1. clean Si(100) (p(2×2), buckled dimers), recoil ejection of Si from the surface, kick along the outward normal to the Si atom, which has 4 Si-Si bonds to the surface and lies 1.46 Å below the highest atom, 1.18 nm² cell at 0 K, one trajectory after a recoil of 10.49 eV: r2SCAN molecular dynamics gain in potential energy (at 58.78 fs) 6.87 eV, gain in potential energy (at 72.53 fs) 7.69 eV, gain in potential energy (at 89.35 fs) 8.19 eV, gain in potential energy (at 109.74 fs) 8.43 eV
2. clean Pt(111) surface, one impact of a neutral 4 eV Xe atom, target at 0 K, bombarded at 45° to the normal, line of incidence 1.72 and 1.99 Å from two Pt atoms in the top surface plane, depth zero at the highest host atom, negative on the vacuum side: r2SCAN molecular dynamics (remark: one trajectory, not a mean) gain in potential energy (at 172.7 fs) 1.05 eV, gain in potential energy (at 244.7 fs) 0.76 eV, gain in potential energy (at 304.7 fs) 0.57 eV, gain in potential energy (at 364.7 fs) 0.43 eV, gain in potential energy (at 424.7 fs) 0.53 eV, gain in potential energy (at 466.7 fs) 0.59 eV